{"compound": "AuSbS2", "space_group": "P-1, no. 2", "method": "r²SCAN", "enthalpy of formation [eV atom⁻¹]": -0.19}
{"compound": "SnGeTe", "space_group": "P4/nmm, no. 129", "method": "MACE-MPA-0 (machine-learned potential)", "enthalpy of formation [eV atom⁻¹]": 0.05}
{"compound": "CsRb3Fe2O4", "space_group": "Amm2, no. 38", "method": "r2SCAN+rVV10", "remark": "doubtful: it includes the strain energy of another functional's geometry", "enthalpy of formation [eV atom⁻¹]": -1.30}
{"compound": "MgGeP2", "space_group": "I-42d", "method": "r2SCAN-L", "enthalpy of formation [eV atom⁻¹]": -0.38}
{"compound": "CsAgC2", "space_group": "P42/mmc", "method": "r²SCAN", "enthalpy of formation [eV atom⁻¹]": 0.26}
{"compound": "LaNiAl4Ge2", "space_group": "R-3m, no. 166", "method": "LDA", "remark": "doubtful: it includes the strain energy of another functional's geometry", "enthalpy of formation [eV atom⁻¹]": -0.53}
{"compound": "KScSe2", "space_group": "P-3m1, no. 164", "method": "GGA-PBEsol", "enthalpy of formation [eV atom⁻¹]": -1.61}
{"compound": "Ca3Mg", "space_group": "Pm-3m", "method": "HSE06", "remark": "doubtful: it includes the strain energy of another functional's geometry", "enthalpy of formation [eV atom⁻¹]": 0.01}
{"compound": "MgCaSe2", "space_group": "R3m", "method": "PET-OMat-S (machine-learned potential)", "enthalpy of formation [eV atom⁻¹]": -1.47}
{"compound": "Ni2CuZn4", "space_group": "I4/mmm, no. 139", "method": "GGA-PBEsol", "enthalpy of formation [eV atom⁻¹]": -0.14}
{"compound": "Be2SnSiAs4", "space_group": "I-4, no. 82", "method": "LDA", "enthalpy of formation [eV atom⁻¹]": -0.18}
{"compound": "Mo3Rh2Ni", "space_group": "P-6m2, no. 187", "method": "LDA", "enthalpy of formation [eV atom⁻¹]": -0.03}